DFT results

Within HSE06+SOC, n-type carriers in half-Heusler LiAlSi is found to have a largest ratio of power factor to scattering time at 900 K with a thermopower of at least 100 μV/K in magnitude of 40 ×10¹⁰ W/(m K² s). Within r2SCAN+SOC, holes in cubic InF3 (indium fluoride) (Pm-3m) is found to have a maximum S²σ/τ at 300 K of 54 ×10¹⁰ W/(m K² s), a maximum S²σ/τ at 600 K of 74 ×10¹⁰ W/(m K² s) and a maximum S²σ/τ at 900 K of 81 ×10¹⁰ W/(m K² s). Within r2SCAN+SOC, holes in trigonal BiPdSbO6 (P312) (remark: The undoped crystal's own electrons and holes change the coefficient by 10 μV/K or more up to 10¹⁹ per cm³ at 900 K, and the second set's often at heavier doping and lower temperature too. Those values hang on the gap, and on giving electrons and holes the same relaxation time. r2SCAN usually makes a gap too narrow. HSE06 gives these bands a gap of 1.62 eV) is found to have a maximum S²σ/τ at 300 K of 14 ×10¹⁰ W/(m K² s), a maximum S²σ/τ at 600 K of 33 ×10¹⁰ W/(m K² s) and a maximum S²σ/τ at 900 K of 43 ×10¹⁰ W/(m K² s). Within r2SCAN+SOC, n-type carriers in rhombohedral Ba3W2O9 (barium tungsten oxide) (R-3m) is found to have a maximum S²σ/τ at 300 K of 4.7 ×10¹⁰ W/(m K² s), a maximum S²σ/τ at 600 K of 12 ×10¹⁰ W/(m K² s) and a maximum S²σ/τ at 900 K of 22 ×10¹⁰ W/(m K² s). Holes in Ta2NiSe5 (Cmcm) was studied in r2SCAN+SOC (remark: The undoped crystal's own electrons and holes change the coefficient by 10 μV/K or more up to 10²⁰ per cm³ at 300 K, up to 10²¹ at 600 K and up to 10²¹ at 900 K, and the second set's often at heavier doping and lower temperature too. Those values, of which some even have their sign reversed, hang on the overlap, and on giving electrons and holes the same relaxation time. r2SCAN can close a real gap. HSE06 gives these bands no gap), where its maximum S²σ/τ at 300 K equals 5.5 ×10¹⁰ W/(m K² s), its maximum S²σ/τ at 600 K equals 3.9 ×10¹⁰ W/(m K² s) and its maximum S²σ/τ at 900 K equals 1.4 ×10¹⁰ W/(m K² s). Within HSE06+SOC, n-type carriers in rhombohedral Sr6P3N (R-3) is found to have a maximum S²σ/τ at 300 K of 2.0 ×10¹⁰ W/(m K² s), a maximum S²σ/τ at 600 K of 5.5 ×10¹⁰ W/(m K² s) and a maximum S²σ/τ at 900 K of 9.7 ×10¹⁰ W/(m K² s). Within r2SCAN+SOC, holes in monoclinic Hg3TeS2 (Cc) (remark: The undoped crystal's own electrons and holes change the coefficient by 10 μV/K or more up to 10¹⁹ per cm³ at 300 K, up to 10²⁰ at 600 K and up to 10²⁰ at 900 K, and the second set's often at heavier doping and lower temperature too. Those values, of which some even have their sign reversed, hang on the gap, and on giving electrons and holes the same relaxation time. r2SCAN usually makes a gap too narrow) is found to have a maximum S²σ/τ at 300 K of 7.7 ×10¹⁰ W/(m K² s), a maximum S²σ/τ at 600 K of 23 ×10¹⁰ W/(m K² s) and a maximum S²σ/τ at 900 K of 37 ×10¹⁰ W/(m K² s). N-type carriers in rhombohedral ScHCl (R-3m) was studied in r2SCAN+SOC (remark: The undoped crystal's own electrons and holes change the coefficient by 10 μV/K or more up to 10²¹ per cm³ at 300 K, up to 10²¹ at 600 K and up to 10²¹ at 900 K, and the second set's often at heavier doping and lower temperature too. Those values hang on the overlap, and on giving electrons and holes the same relaxation time. r2SCAN can close a real gap. HSE06 gives these bands no gap), where its maximum S²σ/τ at 300 K equals 4.6 ×10¹⁰ W/(m K² s), its maximum S²σ/τ at 600 K equals 11 ×10¹⁰ W/(m K² s) and its maximum S²σ/τ at 900 K equals 16 ×10¹⁰ W/(m K² s). Within r2SCAN+SOC, n-type carriers in orthorhombic Cs2Au2SnS4 (cesium gold tin sulfide) (Fddd) is found to have a maximum S²σ/τ at 300 K of 5.3 ×10¹⁰ W/(m K² s), a maximum S²σ/τ at 600 K of 10 ×10¹⁰ W/(m K² s) and a maximum S²σ/τ at 900 K of 15 ×10¹⁰ W/(m K² s). Within HSE06+SOC, holes in tetragonal LiNbWO6 (lithium niobium tungsten oxide) (P-42_1m) is found to have a maximum S²σ/τ at 300 K of 5.8 ×10¹⁰ W/(m K² s), a maximum S²σ/τ at 600 K of 12 ×10¹⁰ W/(m K² s) and a maximum S²σ/τ at 900 K of 18 ×10¹⁰ W/(m K² s). N-type carriers in monoclinic RbCu3S2 (rubidium copper sulfide) (C2/m) was studied in r2SCAN+SOC (remark: The undoped crystal's own electrons and holes change the coefficient by 10 μV/K or more up to 10¹⁸ per cm³ at 900 K, and the second set's often at heavier doping and lower temperature too. Those values hang on the gap, and on giving electrons and holes the same relaxation time. r2SCAN usually makes a gap too narrow. HSE06 gives these bands a gap of 1.54 eV), where its largest ratio of power factor to scattering time at 600 K with a thermopower of at least 100 μV/K in magnitude equals 5.8 ×10¹⁰ W/(m K² s) and its largest ratio of power factor to scattering time at 900 K with a thermopower of at least 100 μV/K in magnitude equals 14 ×10¹⁰ W/(m K² s). Within r2SCAN+SOC, holes in monoclinic SrSn2F6 (strontium tin fluoride) (C2/c) is found to have a maximum S²σ/τ at 300 K of 14 ×10¹⁰ W/(m K² s), a maximum S²σ/τ at 600 K of 18 ×10¹⁰ W/(m K² s) and a maximum S²σ/τ at 900 K of 20 ×10¹⁰ W/(m K² s).